DFT results

| compound | space group | system | theory | remark | energy of substitution [eV] |
|---|---|---|---|---|---|
| TiCoNiCu | Pmmm | Pt substituting for Ni, 1 in 8 | MACE-MPA-0 (machine-learned potential) | - | -0.63 |
| Ga5AlP4Sb2 | Pmm2, No. 25 | Sb-site Si (Si(Sb)), 1 out of 8 | MACE-MPA-0 (machine-learned potential) | - | 0.35 |
| SnSi3CGe3 | R3m, No. 160 | Sn-site In (In(Sn)), 1 out of 4 | LDA | - | -0.02 |
| Mg2Al2Se5 | P-3m1, No. 164 | Al-site Sn (Sn(Al)), 1 out of 8 | rev-vdW-DF2 | - | 2.04 |
| ScPd6Sb | P4/mmm, No. 123 | Sb-site Ge (Ge(Sb)), 1 out of 4 | r2SCAN+SOC | doubtful: it includes the strain energy of another functional's geometry | 0.24 |
| A15 Ti3Pt | - | Ti-site Zn (Zn(Ti)), 1 out of 24 | MACE-MPA-0 (machine-learned potential) | - | 0.51 |
| In5Ga3Se5S3 | P3m1 | Sb substituting for S (site 1 of 3), 1 in 9 | HSE06+D3(BJ) | doubtful: it includes the strain energy of another functional's geometry | 1.89 |
| YCo2AlC | Cmcm, No. 63 | Co-site Cu (Cu(Co)), 1 out of 12 | PBEsol | - | 0.73 |
| ScRh2CoB | P4/mmm | Mn substituting for Rh, 1 in 12 | HSE06 | doubtful: it includes the strain energy of another functional's geometry | 1.59 |
| In3Al3P5Sb | Pm | Pb substituting for In (next to 4 P), 1 in 6 | HSE06 | doubtful: it includes the strain energy of another functional's geometry | 1.75 |
| In7P2As2Sb3 | Cm, No. 8 | As-site Ge (Ge(As)) (site 2 of 2), 1 out of 6 | PBEsol | - | 0.94 |
| orthorhombic Cd2SnO4 | - | Sn-site Ni (Ni(Sn)), 1 out of 4 | HSE06 | - | 3.60 |
| Mn7Fe9 | Pm-3m, No. 221 | Fe-site Mo (Mo(Fe)) (next to 8 Fe), 1 out of 18 | SevenNet-l3i5 (machine-learned potential) | - | 0.01 |
| Nb5Se4 | I4/m, No. 87 | Se-site S (S(Se)), 1 out of 12 | SG4 | - | -0.43 |
| Pd4Ag | C2/m, No. 12 | Pd-site Cu (Cu(Pd)) (next to 4 Ag and 8 Pd), 1 out of 28 | r2SCAN+D3(BJ) | doubtful: it includes the strain energy of another functional's geometry | -0.12 |
| BaMgPdZn | R3m, No. 160 | Mg-site Ca (Ca(Mg)), 1 out of 8 | HSE06 | doubtful: it includes the strain energy of another functional's geometry | 0.54 |